{"compound": "ordered W0.75Mo0.25Se1.5S0.5", "space_group": "P3m1", "method": "r2SCAN+rVV10 and r2SCAN", "remark": "signs depend on the cell's orientation", "piezoelectric stress coefficient (e15) [C/m²]": 0.00, "piezoelectric stress coefficient (e22) [C/m²]": 0.04, "piezoelectric stress coefficient (e31) [C/m²]": 0.00, "piezoelectric stress coefficient (e33) [C/m²]": 0.00}
{"compound": "B3 ZnO", "method": "DFT (r2SCAN)", "mean longitudinal polar phonon [meV]": 69}
{"compound": "As2Se2S", "space_group": "C2/m", "system": "electrons as charge carriers", "method": "HSE06+SOC", "Seebeck coefficient at 600 K (doping 1e+18 per cm³) [μV/K]": -507, "Seebeck coefficient at 600 K (doping 1e+19 per cm³) [μV/K]": -311, "Seebeck coefficient at 600 K (doping 1e+20 per cm³) [μV/K]": -135, "Seebeck coefficient at 600 K (doping 1e+21 per cm³) [μV/K]": -52}
{"compound": "Ca2SnO2Se2", "space_group": "C2/m", "method": "hybrid DFT (HSE06)", "electronic permittivity": 5.34, "refractive index": 2.31, "birefringence": 0.354, "reflectance below the gap": 0.157, "electronic polarisability [Å³ per formula unit]": 19.4}
{"compound": "CaMn2As2", "space_group": "P-3m1", "method": "DFT (r2SCAN)", "highest mode slope [cm-1/GPa]": 3.8, "highest mode Gruneisen parameter": 0.94, "least Gruneisen parameter of modes from 50 cm-1": 0.9, "bulk modulus [GPa]": 58}
{"compound": "alumotantite (AlTaO4)", "system": "p-type conduction", "method": "r2SCAN+SOC", "highest power factor over relaxation time (300 K) [×10¹⁰ W/(m K² s)]": 16, "highest power factor over relaxation time (600 K) [×10¹⁰ W/(m K² s)]": 30, "highest power factor over relaxation time (900 K) [×10¹⁰ W/(m K² s)]": 39}
{"compound": "La2Si2O7", "space_group": "P1", "system": "p-type conduction", "method": "r2SCAN+SOC", "remark": "The holes are so heavy that they may hop rather than move in bands, which the calculation assumes", "highest power factor over relaxation time (300 K) [×10¹⁰ W/(m K² s)]": 6.2, "highest power factor over relaxation time (600 K) [×10¹⁰ W/(m K² s)]": 6.2, "highest power factor over relaxation time (900 K) [×10¹⁰ W/(m K² s)]": 6.5}
{"compound": "Ba4OCl6", "space_group": "P63mc", "method": "r2SCAN+rVV10", "nearest neighbours (Ba–O) [Å]": 2.50, "nearest neighbours (Ba–Cl) [Å]": 3.12}
{"compound": "Li5TaO5", "space_group": "C2/m", "method": "DFT (r2SCAN)", "highest polar longitudinal frequency [cm-1]": 828}
{"compound": "In2AsP", "space_group": "P-4m2", "system": "holes", "method": "r2SCAN+SOC", "remark": "The undoped crystal's own electrons and holes change the coefficient by 10 μV/K or more up to 10¹⁸ per cm³ at 600 K and up to 10¹⁹ at 900 K, and the second set's often at heavier doping and lower temperature too. Those values hang on the gap, and on giving electrons and holes the same relaxation time. r2SCAN usually makes a gap too narrow. HSE06 gives these bands a gap of 0.81 eV", "Seebeck coefficient at 300 K (doping 1e+18 per cm³) [μV/K]": 462, "Seebeck coefficient at 300 K (doping 1e+19 per cm³) [μV/K]": 271, "Seebeck coefficient at 300 K (doping 1e+20 per cm³) [μV/K]": 119, "Seebeck coefficient at 300 K (doping 1e+21 per cm³) [μV/K]": 44}
{"compound": "YB", "space_group": "Cmcm", "method": "r2SCAN+rVV10", "rms displacement at 298 K (Y, a) [Å]": 0.079, "rms displacement at 298 K (Y, b) [Å]": 0.083, "rms displacement at 298 K (Y, c) [Å]": 0.073, "rms displacement at 298 K (B, a) [Å]": 0.083, "rms displacement at 298 K (B, b) [Å]": 0.091, "rms displacement at 298 K (B, c) [Å]": 0.065}
{"compound": "SrMnOSe", "space_group": "P2_1/m", "system": "at 300 K", "method": "DFT (r2SCAN)", "lattice thermal conductivity [W/(m K)]": 3.6, "isotopically pure lattice thermal conductivity [W/(m K)]": 3.6, "lattice thermal conductivity in 100 nm grains [W/(m K)]": 2.6, "lattice thermal diffusivity [mm²/s]": 2.2, "isochoric heat capacity [MJ/(m³ K)]": 1.67, "heat capacity weighted anharmonic linewidth percent of frequency": 2.1}
{"compound": "CeSiO4", "space_group": "I41/amd", "method": "DFT (r2SCAN)", "nearest neighbours (Si–O) [Å]": 1.63, "nearest neighbours (Ce–O) [Å]": 2.30}
{"compound": "Cu2AuF8", "space_group": "P-1", "method": "r2SCAN+rVV10", "mean on site force constant (Cu) [N/m]": 296, "mean on site force constant (Au) [N/m]": 502, "mean on site force constant (F) [N/m]": 129}
{"compound": "CsCrF4", "space_group": "P-62m", "method": "hybrid DFT (HSE06)", "electronic permittivity": 2.26, "refractive index": 1.50, "birefringence": 0.013, "reflectance below the gap": 0.040, "electronic polarisability [Å³ per formula unit]": 7.31}
{"compound": "KSr(BH4)3", "space_group": "Pna21", "method": "DFT (r2SCAN)", "strongest Raman line [cm-1]": 2367, "strongest Raman line percent of area": 35, "strongest Raman line efficiency [×10⁻⁹ per cm per sr]": 190, "total Raman efficiency [×10⁻⁹ per cm per sr]": 540, "mean electronic permittivity": 2.47}
{"compound": "melilite-type Ba2ZnGe2OS6", "method": "DFT (r2SCAN)", "compliances at 0 K (S11 + S12) [1/TPa]": 11.2, "compliances at 0 K (S13) [1/TPa]": -4.35, "compliances at 0 K (S33) [1/TPa]": 17.3}
{"compound": "InTeSe3", "space_group": "P2_1/m", "method": "r2SCAN+SOC", "remark": "The undoped crystal's own electrons and holes change the coefficient by 10 μV/K or more up to 10²¹ per cm³ at 300 K, up to 10²¹ at 600 K and up to 10²¹ at 900 K, and the second set's often at heavier doping and lower temperature too. Those values hang on the overlap, and on giving electrons and holes the same relaxation time. r2SCAN can close a real gap. HSE06 gives these bands no gap", "undoped conductivity over relaxation time (third, 300 K) [×10¹⁸ per Ω m s]": 1.5, "undoped conductivity over relaxation time (third, 600 K) [×10¹⁸ per Ω m s]": 3.5, "undoped conductivity over relaxation time (third, 900 K) [×10¹⁸ per Ω m s]": 5.9}
{"compound": "Ca2AlRhO5", "space_group": "Cmc21", "method": "DFT (r2SCAN)", "calculated non-polar reference's band gap [eV]": 1.35}
{"compound": "CsAu3Se2", "space_group": "P-3m1", "system": "holes", "method": "HSE06+SOC", "Seebeck coefficient at 600 K (doping 1e+18 per cm³) [μV/K]": 578, "Seebeck coefficient at 600 K (doping 1e+19 per cm³) [μV/K]": 382, "Seebeck coefficient at 600 K (doping 1e+20 per cm³) [μV/K]": 199, "Seebeck coefficient at 600 K (doping 1e+21 per cm³) [μV/K]": 65}
{"compound": "Co3MnSe4", "space_group": "P-43m", "method": "r2SCAN+U and PBEsol+U", "largest shear thickness coupling k2 [%]": 2.4, "largest clamped film e31f [C/m²]": 0.23, "largest harvesting figure [GPa]": 0.56}
{"compound": "ordered CuGaSe0.5S1.5", "space_group": "C2", "system": "p-type conduction", "method": "HSE06+SOC", "Seebeck coefficient at 600 K (doping 1e+18 per cm³) [μV/K]": 644, "Seebeck coefficient at 600 K (doping 1e+19 per cm³) [μV/K]": 448, "Seebeck coefficient at 600 K (doping 1e+20 per cm³) [μV/K]": 266, "Seebeck coefficient at 600 K (doping 1e+21 per cm³) [μV/K]": 124}
{"compound": "SrMg2P2", "space_group": "P-3m1", "system": "p-type conduction", "method": "HSE06+SOC", "Seebeck coefficient at 300 K (doping 1e+18 per cm³) [μV/K]": 543, "Seebeck coefficient at 300 K (doping 1e+19 per cm³) [μV/K]": 348, "Seebeck coefficient at 300 K (doping 1e+20 per cm³) [μV/K]": 175, "Seebeck coefficient at 300 K (doping 1e+21 per cm³) [μV/K]": 55}
{"compound": "AuInSe2", "space_group": "I-42m", "method": "DFT (r2SCAN)", "remark": "signs depend on the cell's orientation", "second-harmonic coefficient (d14) [pm/V]": -24.3}
{"compound": "KTiPSe5", "space_group": "C2/m", "system": "p-type conduction", "method": "HSE06+SOC", "Seebeck coefficient at 300 K (doping 1e+18 per cm³) [μV/K]": 624, "Seebeck coefficient at 300 K (doping 1e+19 per cm³) [μV/K]": 426, "Seebeck coefficient at 300 K (doping 1e+20 per cm³) [μV/K]": 235, "Seebeck coefficient at 300 K (doping 1e+21 per cm³) [μV/K]": 75}
{"compound": "ZnInGaSe4", "space_group": "I-4", "method": "r2SCAN+SOC", "undoped Seebeck coefficient (900 K) [μV/K]": -586}
{"compound": "KPrO2", "space_group": "R-3m", "method": "DFT (r2SCAN)", "static dielectric constant": 16}
{"compound": "BaSb2O6", "space_group": "P-31m", "method": "DFT (r2SCAN)", "band gap's slope at 300 K (by thermal expansion) [meV/K]": -0.12, "band gap's zero point shift (by thermal expansion) [meV]": -49, "band gap's shift at 300 K (by thermal expansion) [meV]": -68}
{"compound": "BaMg2GaSi", "space_group": "I4mm", "method": "DFT (r2SCAN)", "plasma energy [eV]": 3.7, "root mean square Fermi speed [×10⁶ m/s]": 0.65, "states of both spins at Fermi level [per eV per atom]": 0.31, "electron phonon coupling lambda": 0.26, "transport electron phonon coupling": 0.26, "phonon energy below which half of the transport coupling lies [meV]": 14}
{"compound": "NaSCN·2H2O", "space_group": "C2/c", "system": "p-type conduction", "method": "r2SCAN+SOC", "Seebeck coefficient at 600 K (doping 1e+18 per cm³) [μV/K]": 729, "Seebeck coefficient at 600 K (doping 1e+19 per cm³) [μV/K]": 530, "Seebeck coefficient at 600 K (doping 1e+20 per cm³) [μV/K]": 332, "Seebeck coefficient at 600 K (doping 1e+21 per cm³) [μV/K]": 138}
{"compound": "chalcopyrite MgSnAs2", "method": "r2SCAN+rVV10", "vibrational free energy (50 K) [meV/atom]": 32, "vibrational free energy (100 K) [meV/atom]": 27, "vibrational free energy (200 K) [meV/atom]": 7, "vibrational free energy (298 K) [meV/atom]": -24, "vibrational free energy (600 K) [meV/atom]": -160, "vibrational free energy (1000 K) [meV/atom]": -401}
{"compound": "AgCuIn2Te4", "space_group": "I-42m", "method": "r2SCAN+rVV10", "rms displacement at 298 K (Te, c) [Å]": 0.119, "rms displacement at 298 K (Te, perpendicular to c) [Å]": 0.124}